OFR2 predicts that Ti8Fe6IrPt [I4/mmm] (remark: doubtful: it includes the strain energy of another functional's geometry) has a ΔH_f of -0.5 eV/atom.